First-principles data

According to r2SCAN, regular silicon-oxygen bond near the interface of amorphous La2O3 on amorphous SiO2 (2.7 Å into the amorphous SiO2 from interface 1, total charge 0, reaction: Si-O + a free H atom → Si• + H-O) (remark: one path at one site in one model; an end point may not be fully relaxed; may include a change elsewhere in the stack; more than one step, with one saddle converged; not checked against measurements) has a reverse energy barrier of 0.31 eV.
According to rev-vdW-DF2, CH3N(CH)CCHN(CH2)CH2 adsorbed on Ni-terminated δ-Ni2Si(100) (axes b < a < c) has a nearest surface Ni distance from adsorbate C of 1.95 angstrom, a longest intra-adsorbate C-N bond length of 1.47 angstrom and an internal C-C bond length of the adsorbate of 1.44 angstrom.
According to LAK on r2SCAN geometries, an O atom (bonded to 3 In and 1 Ga; to 2 In and 1 Ga without the defect; 2.75 Å from the defect) at interstitial H (charge -1; as H on metal; nearest metals In at 1.7 Å, Ga at 2.3 Å, In at 3.0 Å, Ga at 3.2 Å and Ga at 3.2 Å) in a-InGaO (In:Ga = 3:1) (remark: such values missed their lab check; a learned potential made the glass; the structure isn't a minimum in HSE06; usually not the lowest form at this charge; includes a lasting rearrangement of the glass) has a ¹⁷O quadrupole coupling constant (C_Q) of -3.12 MHz.
According to harmonic transition-state theory on r2SCAN+rVV10//rev-vdW-DF2, the reaction CCHCHCC(C)O* → CCHCHC* + CCO* on Ir(111) (remark: the same calculation in rev-vdW-DF2 missed its lab check on barriers) has a log10(k_1/s⁻¹), forward step, T = 200 °C of 7.9, a log10(k_1/s⁻¹), forward step, T = 300 °C of 8.8, a log10(k_1/s⁻¹), forward step, T = 400 °C of 9.5 and a 300 °C reverse rate constant per site at unit coverages, log10(k/s⁻¹) of 1.9.
At the DD-PBE0 level, one added water molecule (whole or as two hydroxyls) in amorphous In-Ga-Zn oxide (In:Ga:Zn = 2:1:2) (at a site beside a void where it rests at charge 0 as two hydroxyls, with O bonded to In at 2.19 Å, Zn at 2.24 Å, In at 2.28 Å, and O bonded to Zn at 2.07 Å, Zn at 2.15 Å, In at 2.23 Å, Fermi level at the conduction band minimum, against water vapour) (remark: a learned potential made the glass; not checked against measurements, and a related check on crystals missed; without dispersion; one site in one model) shows a formation energy of the defect in the 0 charge state of -0.59 eV.
According to PBEsol on r2SCAN geometries, borosilicate glass with 4 B per 15 Si and one extra Mo atom (averaged over cells with only the lowest-energy site of each counted) (remark: not checked against measurements; the glass is a bond-switching model; inside a band) has a (+2/+3) CTL above the VBM of -0.09 eV.
At the transition-state theory on r2SCAN+rVV10 level, the reaction O-H* + InCp → O-In* + CpH (InCp = (cyclopentadienyl)indium) on OH-terminated amorphous SiO2 (4.1 OH nm⁻²) (supercell area 1.45 nm², p_gas = 10 Pa) (remark: not checked against measurements; one patch of a glass that a learned potential made; the slab has a lower form) shows a −k_B d ln k_des/d(1/T) of the gaseous product at 250 °C of 0.53 eV, a log10 of the product desorption prefactor in s⁻¹ (250 °C) of 15.8 and a log10 k in s⁻¹ for the product desorption step at 250 °C of 10.7.
At the rev-vdW-DF2 level, the CH3C(CH)CH2 adsorbate on Cu(111) (remark: this method missed its lab check) shows an E_f (vs. CH4(g), H2(g)) of 4.23 eV.
According to RPBE//rev-vdW-DF2, BF* → B* + F* on Ru(0001) has an E_a from the adsorbed reactant of 2.09 eV.
According to ωB97M-V/C-PCM//B3LYP-D4, the aqueous cleavage of the Si-N bond of Si(OSi(OH)3)(OH)2-NHSiH3 (a cluster model of nitride with silica on it) by H3PO4 (3 additional explicit water molecules, 1 M etchant, associative mechanism) (remark: this method missed its lab check; ωB97M-V's Si-N barriers are far below those from measured etch rates) has an effective activation Gibbs energy at 25 °C (maximum rise above the lowest preceding minimum, reactants included) of 27.8 kJ mol⁻¹ and a common logarithm of the transition-state theory (TST) rate per bond per second in 1 molar etchant at 25 °C of 7.9.
According to r2SCAN+rVV10//rev-vdW-DF2, the Si-terminated (210) surface of TiSi (indexed with b < c < a) with a layer of adsorbed Br atoms (surface cell area 0.97 nm²) (remark: not checked against measurements; at best metastable in rev-vdW-DF2; may be far too high, as forms that rebuild the surface were set aside) has an average formation energy per adsorbate at a coverage of 12.3 nm⁻², relative to gas-phase Br2 of -0.99 eV.
According to HSE06-D3(BJ)//r2SCAN+rVV10, the reaction butanal → C4H7O* + H* (as an enolate) on amorphous Al2O3 with 7.2 OH per nm² (1.11 nm² cell) (remark: r2SCAN+rVV10 missed its lab check on barriers; includes a surface proton's move; one patch of a glass that a learned potential made; the slab has a lower form) has a reaction barrier from the adsorbed state of 1.07 eV.
According to PBEsol, the step along the [0-11] direction, of the type produced by an offcut toward (100), on the (211)-oriented surface of molybdenum in Im-3m (no reconstruction, monolayer-high) (remark: the same calculation in r2SCAN+rVV10 missed its lab check; depends on the convention for the terraces' area, here their perpendicular projection) has an isolated-step energy per unit length (extrapolated from terrace widths of 4.5 to 15.4 Å) of 106.8 meV/Å.
At the HSE06 on r2SCAN geometries level, an In atom (bonded to 5 O; to 6 O without the defect; 2.56 Å from the defect) at an O vacancy (charge +2; the missing O was bonded to 3 In and 1 Zn; nearest metals In at 2.4 Å, In at 2.5 Å, In at 2.6 Å, Zn at 2.8 Å and In at 3.5 Å) in In-Ga-Zn oxide (amorphous, 3:1:2 metal atomic ratio) (remark: such values missed their lab check, which had only other elements; a learned potential made the glass) shows a ¹¹⁵In NQCC (C_Q) of -262 MHz.
According to r2SCAN, an O atom (bonded to 1 In, 1 Ga and 1 Zn; 3.88 Å from the defect) at an O vacancy holding one H (charge +1; as H on metal; the missing O was bonded to 3 In; nearest metals In at 1.9 Å, In at 2.2 Å, In at 2.3 Å, Ga at 2.9 Å and Ga at 3.5 Å) in a-InGaZnO4 obtained at a quenching rate of 3 K ps⁻¹ (remark: such values missed their lab check; a learned potential made the glass) has a ¹⁷O quadrupole coupling constant (C_Q) of -4.84 MHz and an asymmetry parameter η of the electric field gradient tensor of 0.75.
At the r2SCAN level, interstitial H near the interfaces of the Hf0.5Zr0.5O2/SiO2/Si(001) structure (1.4 Å into the amorphous Hf0.5Zr0.5O2 from interface 3, the second interface of SiO2 with Hf0.5Zr0.5O2, bonded to 1 O at charge +1, bonded to 2 Hf + 1 Zr at charge -1, Fermi level at the VBM of Si, against H2 molecules) (remark: one site in one model; includes a wider rearrangement of the stack; its depth differs with its charge; not checked against measurements) shows a formation energy, charge state -1 of 0.53 eV.
According to DD-r2SCAN, the B_Si–Cr_i complex in silicon (most stable configuration of each charge state) has a lowest principal value of the force dipole tensor at defect charge q = 0 (positive when it dilates the crystal) of -7.3 eV, an intermediate principal elastic dipole component, charge 0 (sign convention: positive = expansive) of -4.6 eV and a largest principal value of the elastic dipole tensor in charge state 0 (positive for lattice expansion) of -4.6 eV.
At the transition-state theory on optB88-vdW//r2SCAN+rVV10 level, the reaction O-H* + HfCl4 → O-HfCl3* + HCl at a full inhibitor layer of (dimethylamino)trimethylsilane (bound by SiMe3(NMe2) + H* → SiC3H9* + C2H7N; 3.4 per nm²), less one molecule per cell, on OH-terminated amorphous TiO2 (4.1 OH nm⁻²) (supercell area 1.46 nm², p_gas = 10 Pa) (remark: not checked against measurements; one patch of a glass that a learned potential made; with estimated vibrations) shows a k_B T² d ln k/dT for the reaction from the adsorbed state at 250 °C of 0.80 eV, a log10 of the forward rate constant from the adsorbed state (s⁻¹) at 250 °C of 5.4, a log10 of the backward rate constant (s⁻¹) at 250 °C of 9.8 and a log10 of the reaction probability per surface collision at 250 °C of 0.0.
According to ωB97X-D3(BJ), gaseous SiHFBr⁺ (singlet, cation of: bromofluorosilyl radical) has a Si Hirshfeld charge of 0.80 e, a H Hirshfeld charge of 0.05 e, a F Hirshfeld charge of -0.09 e and a Br Hirshfeld charge of 0.24 e.
At the r2SCAN+rVV10 level, Al at the Cu(111)/h-BN interface (coherent, 2 BN layers) (0.66 nm² of interface per solute atom, surface cell ratio 1:1, relative rotation 0°, residual BN strain 0.7% / 0.7%) (remark: the same calculation in r2SCAN missed its lab check; an idealized interface, with no sites tried inside the BN; may not be fully relaxed) shows a Rice-Wang change in cleavage work per impurity atom (negative when embrittling), impurity left on the Cu side of the cleaved interface of -0.13 eV and a change in work of separation per unit area (solute on the Cu fracture surface) of -0.03 J/m2.
According to r2SCAN-D4//ωB97X-D3(BJ), the gas-phase dissociative electron attachment e⁻ + CFCl2I → CFClI + Cl⁻ (remark: not checked against measurements) has a thermodynamic threshold energy at 0 K of -0.59 eV.
At the HSE06 on r2SCAN geometries level, an O atom (bonded to 1 In, 1 Ga and 1 Zn; 2.21 Å from the defect) at an O vacancy (charge 0; the missing O was bonded to 2 In and 2 Ga; nearest metals Ga at 1.5 Å, Ga at 1.9 Å, In at 2.4 Å, In at 2.5 Å and Zn at 3.5 Å) in In-Ga-Zn oxide (amorphous, 4:2:3 metal atomic ratio) (remark: such values missed their lab check; a learned potential made the glass; it may ionize in a larger cell) shows a ¹⁷O quadrupole coupling constant (C_Q) of 5.90 MHz.
According to r2SCAN+rVV10, an isolated slab with 8 metal-atom layers built from bulk ferroelectric Pca21 HfO2 in the (011) orientation (ε_biaxial = +3%, bare slab, polar axis ∥ [001], +/− faces defined by as-cut P) (remark: this method missed its lab check; the film left that phase as it relaxed, and what it became depends on the search) has an interlayer relaxation between cation layers 1 and 2 relative to the bulk (numbered from the positive polar surface) of -40.6 %, an interlayer relaxation between cation layers 2 and 3 relative to the bulk (numbered from the positive polar surface) of 44.9 %, an interlayer relaxation between cation layers 3 and 4 relative to the bulk (numbered from the positive polar surface) of -33.2 %, an interlayer relaxation between cation layers 4 and 5 relative to the bulk (numbered from the positive polar surface) of 40.2 %, an interlayer relaxation between cation layers 5 and 6 relative to the bulk (numbered from the positive polar surface) of -33.2 % and an interlayer relaxation between cation layers 6 and 7 relative to the bulk (numbered from the positive polar surface) of 44.9 %.
According to HISS, the point defect S_Si in 4H-silicon carbide (at the k site of Si, total magnetic moment 1 μ_B for q = -1 and 0 μ_B for q = -2) (remark: such barriers missed their lab check, and real ones can be far lower) has a classical electron capture barrier at charge -1 from the configuration coordinate diagram of 0.03 eV and a Marcus-theory energy barrier to electron capture, initial charge -1 of 0.03 eV.